We ran HSE06 on r2SCAN+rVV10 geometries on a freestanding HfO<sub>2</sub> membrane with (100) faces and 6 cation layers, derived from the antipolar orthorhombic Pbca polymorph (indexed using lattice constants 10.0 × 5.2 × 5.0 Å, double-sided O adsorption as peroxo species, +2 O per face per lateral cell of 26 Å²) (remark: not checked against measurements; the k-mesh can miss a band edge) and found that its higher of the two faces' vacuum levels minus the valence band edge energy is 8.86 eV, its IP (surface with the lower vacuum level) is 7.39 eV, its χ (face with higher E<sub>vac</sub>) is 4.64 eV, its lower-vacuum-level-side electron affinity is 3.17 eV and its computed energy gap (counting any surface states) is 4.2 eV.

We ran r2SCAN+rVV10 on a free-standing (110) film of 6 cation layers cut from non-polar orthorhombic (Pbcn) Hf0.5Zr0.5O2 (indexed on a 5.0 × 5.7 × 5.2 Å cell, Hf and Zr in alternate planes, bare) (remark: not checked against measurements; the k-mesh can miss a band edge) and found that its ionisation potential averaged over the two faces is 6.65 eV, its EA (average of both surfaces) is 2.10 eV and its computed energy gap (counting any surface states) is 4.5 eV.

We ran one-shot HSE06 on r2SCAN+rVV10 orbitals and geometries on a free-standing (010) slab of monoclinic (P21/c) ZrO<sub>2</sub> with 8 cation layers (zero adsorbate coverage) (remark: not checked against measurements; the k-mesh can miss a band edge) and found that its ionisation potential averaged over the two faces is 8.85 eV, its EA (average of both surfaces) is 3.71 eV and its computed energy gap (counting any surface states) is 5.1 eV.